Simulation summary

Ga₈Te₃Se₅, As_Se (site 1 of 5) in a sheet, 6.67% As / HSE06 hybrid DFT / calculated largest spacing between adjacent energy levels near the Fermi level 1.402 eV / calculated HOMO-LUMO gap 0.786 eV / net spin magnetic moment per cell 1 Bohr magnetons / largest on-site spin moment 0.265 Bohr magnetons